DFT results

| compound | system | method | d_N-Si (new bond, final state) [angstrom] | d_H-Si (new bond, final state) [angstrom] |
|---|---|---|---|---|
| otherwise hydrogen-covered silicon (110) surface | reaction NH3(g) → NH2* + H* (dissociative adsorption) at two top atoms that face each other across a trough (bare Si and bare Si), A = 1.25 nm² per surface cell | r2SCAN+rVV10 | 1.73 | 1.49 |